Calculated properties

Task: estimate the ωB97X-D3(BJ) result for gaseous SbCl3(NHMe2) (name: trichloro(dimethylamine)antimony).
Answer: Hirshfeld atomic charge of Sb 0.45 e, lowest Cl Hirshfeld atomic charge -0.25 e, most positive Hirshfeld charge on a single Cl atom -0.18 e and Hirshfeld charge of the dimethylamine ligand 0.18 e